Simulation summary

## Rb2CdNiF6 [Fm-3m, #225]
RS-DDH results
remark: not the ground state
theoretical widest gap near the Fermi level: 7.359 eV
theoretical gap between filled and empty levels: 7.359 eV
largest spin moment on one atom: 1.814 μB

## Ta3Sn [P4/mmm, #123], bismuth-for-tin substitution (Bi_{Sn}), 1 out of 8
r²SCAN results
density of states within about 0.4 eV of the Fermi level: 0.659 states/eV per atom

## Sc2InN [Cmcm, #63]
LDA results
density of states within about 0.4 eV of the Fermi level: 0.546 states/eV per atom

## In3Al2N2P3 [R3m, #160]
PET-OMat-S (machine-learned potential) results
volume: 19.8 Å³/atom

## Pd5S2 [C2/c, #15], (001) facet, thickness t = 13.4 Å
r²SCAN results
density of states within about 0.2 eV of the Fermi level: 0.437 states/eV per atom

## Pt3Ni5 [Cmmm, #65], cobalt-for-platinum substitution (Co_{Pt}) (next to 8 Ni and 4 Pt), 1 out of 12
PBEsol results
density of states within about 0.4 eV of the Fermi level: 1.469 states/eV per atom
spin polarisation near the Fermi level: -45.42 %
net spin moment of the cell: 18.93 μB
largest spin moment on one atom: 1.948 μB

## MnCoNiSe3, phosphorus-for-selenium substitution (P_{Se}) (next to 2 Mn and 3 Ni) in a sheet, 1 out of 18
r²SCAN results
remark: doubtful
mean distance from the doped site to its 5 nearest neighbours: 2.328 Å

## Pb7S3Se4 [Cm, #8], neutral selenium-on-sulfur antisite (Se_{S}) (site 2 of 3), 42-atom supercell
LAK results
theoretical widest gap near the Fermi level: 1.002 eV
theoretical gap between filled and empty levels: 1.002 eV

## Sc6CuTe2 [P-62m, #189], neutral copper-on-tellurium antisite (Cu_{Te}), relative to the pure elements, supercell of 27 atoms
PBEsol results
formation energy: 3.07 eV

## EuFe2Si2 [I4/mmm, #139]
HSE06 results
net magnetic moment: 2.36 μB/atom

## SrAuZnSi2 [I-4m2], (100) surface, 4.3 Å film
r²SCAN results
mean distance to the nearest neighbour: 2.591 Å
distance between the film's outermost nuclei: 2.372 Å
shortest distance between two atoms: 2.382 Å

## BaSrCa4O6 [C2/m, #12]
r²SCAN results
volume: 15.6 Å³/atom

## Mo5Ge3 [C2/c, #15]
r²SCAN results
lattice constant a: 11.03 Å
lattice constant b: 9.847 Å
lattice constant c: 4.959 Å

## monoclinic zirconium molybdate [C2/c, #15]
MS0 results
onset of strong absorption (10 per μm): 3.665 eV
reflectance at 589 nm: 17.35 %
refractive index at 589 nm: 2.428
extinction coefficient at 589 nm: 0.000
refractive index at 193 nm: 2.014
extinction coefficient at 193 nm: 1.239

## MoCuAl4 [P4/mmm], Mn substituting for Cu, 1 in 4
PBEsol results
substitution energy: 1.48 eV

## Ti3Ru2Au [P4/mmm], neutral Ti-on-Au antisite, 24-atom cell
r²SCAN results
mean outward shift of the defect site's first shell of neighbours: -0.010 Å
largest shift of a host atom: 0.043 Å

## barium zirconate [I4/mcm, #140], rhenium-for-zirconium substitution (Re_{Zr}), 1 out of 6
HSE06 results
remark: doubtful: it includes the strain energy of another functional's geometry
substitution energy: 6.64 eV

## dicalcium aluminate [Fmmm, #69], indium-for-aluminum substitution (In_{Al}) (4-fold site), 1 out of 8
HSE06 results
remark: doubtful: it includes the strain energy of another functional's geometry
substitution energy: 4.70 eV

## Cs2TaF2Br4 [C2/m], (110) surface, 12.2 Å film
WC results
density of states within about 0.2 eV of the Fermi level: 0.543 states/eV per atom

## CaNi2Ga2 [P4/nmm, #129], (100) facet, thickness t = 6.2 Å
mBEEF results
density of states within about 0.2 eV of the Fermi level: 0.477 states/eV per atom

## Ba4Sr5Ir [I4/mmm, #139]
r2SCAN+SOC results
density of states within about 0.4 eV of the Fermi level: 1.082 states/eV per atom

## BaCaCu2Si2 [P-3m1, #164], neutral silicon-on-copper antisite (Si_{Cu}), relative to the pure elements, supercell of 24 atoms
PBEsol results
formation energy: -1.03 eV

## Ir2Rh7 [P-31m, #162], (11-20) facet, thickness t = 7.0 Å
LDA results
theoretical band gap: 0.00 eV

## Ca8Bi3AsO2 [Amm2]
HSE06 results
remark: doubtful: it includes the strain energy of another functional's geometry
energy of mixing from Ca4Bi2O and Ca4As2O in the I4/mmm structure: 4.444 meV/atom

## Ti5TaIn4 [P4/mmm, #123], neutral carbon in an interstitial position (C_{i}), 40-atom supercell
r²SCAN results
largest shift of a host atom: 0.233 Å

## Mg6Ag5Sn [C2/m, #12], neutral magnesium vacancy (V_{Mg}) (14-fold site), relative to the pure elements, supercell of 24 atoms
MACE-MPA-0 (machine-learned potential) results
formation energy: 1.15 eV

## Sc2CrC2 [C2/m, #12], (001) facet, thickness t = 5.5 Å
HSE03 results
theoretical band gap: 0.00 eV

## Zr4Zn3Al [P4/mmm]
SevenNet-l3i5 (machine-learned potential) results
formation energy: -0.34 eV/atom

## GaAl2As2Sb [Imm2], (010) surface, 6.2 Å film
HSE12s results
electron affinity: 4.66 eV

## Ti12Al6CN5 [P-31m, #162]
PET-OMat-S (machine-learned potential) results
volume: 13.4 Å³/atom

## HfVO4 [I41md, #109]
LDA results
net magnetic moment: 0.17 μB/atom

## RbTlBr3 [R-3], neutral Tl vacancy (site 1 of 2), 40-atom cell, from the pure elements
PBEsol results
formation energy: 1.71 eV